Computed values

Calculations on layered hexagonal (held flat) GaN with Cr on 16.7% of the cation sites (stress-free, one quasi-random Ga40Cr8N48 cell) with HSE06 on r2SCAN+rVV10 geometries (remark: not checked against measurements) yield a highest filled level relative to the wurtzite phase's (aligned at the anions) of -0.74 eV and a lowest empty level relative to the wurtzite phase's (aligned at the anions) of -0.25 eV.

Calculations on rock salt Al0.67Sc0.33N with As on 4.17% of the anion sites (zero stress, one Al32Sc16N46As2 special quasirandom structure (SQS)) with HSE06 on r2SCAN+rVV10 geometries (remark: not checked against measurements) yield a highest filled level relative to the wurtzite phase's (aligned at the anions) of 1.08 eV and a lowest empty level relative to the wurtzite phase's (aligned at the anions) of -0.64 eV.

Calculations on cation-anion co-doped bulk Al0.67Sc0.33N in the graphite-like hexagonal phase (sheets held planar, Zn replacing 4.17% of cations and O replacing 4.17% of anions) (zero stress, one Al30Sc16Zn2N46O2 special quasirandom structure (SQS)) with HSE06 on r2SCAN+rVV10 geometries (remark: not checked against measurements) yield a highest filled level relative to the wurtzite phase's (aligned at the anions) of 1.05 eV and a lowest empty level relative to the wurtzite phase's (aligned at the anions) of -0.47 eV.

With HSE06 on r2SCAN+rVV10 geometries, we obtain for zinc blende AlN with C on 4.17% of the anion sites and O on 4.17% of the anion sites (stress-free, Al48C2N44O2 cell) (remark: not checked against measurements) a highest filled level relative to the wurtzite phase's (aligned at the anions) of -0.06 eV and a lowest empty level relative to the wurtzite phase's (aligned at the anions) of -1.26 eV.